Calculated properties

compound & symmetry & theory & result \\
\hline
orthorhombic LaMg₅Ir₂ & Immm, orthorhombic & r2SCAN & partial DOS of La 5d states at E_F per eV and La atom 0.65; partial DOS of La 4f states at E_F per eV and La atom 0.092; partial DOS of Ir 5d states at E_F per eV and Ir atom 0.29 \\
SrMgAsH & P4/nmm & r2SCAN & ΔE_hull 10 meV atom⁻¹; cohesive energy E_c 3.14 eV per atom; density 3.78 g/cm³ \\
rhombohedral Na₄La₃YTe₈ & R-3m, rhombohedral & r2SCAN+rVV10 & mean Bader atomic volume of sodium 10.3 Å³; mean Bader atomic volume of lanthanum 23.4 Å³; mean Bader atomic volume of yttrium 16.9 Å³; mean Bader atomic volume of tellurium 50.8 Å³ \\
Na4SrHg3F12 & Im-3 & r2SCAN & ΔE_hull 48 meV atom⁻¹; cohesive energy E_c 3.40 eV per atom; density 5.94 g/cm³; formation energy with SOC -2.488 eV per atom \\